Simulation summary

Crystal, Space group, Case, Theory, Remark, Result
C2H8Cl2CuN4(001) slab, "C2/c, monoclinic", "terminated by NCl over Cu, from the bulk band edges", r2SCAN+rVV10, -, EA 5.05 eV
CuAl3As2Se2, "P-4m2, tetragonal", Se_{As}, DD-RSH-CAM, further charges may be stable, trap level E_t − E_v (−1/+1) 2.33 eV; trap depth E_c − E_t (−1/+1) 0.10 eV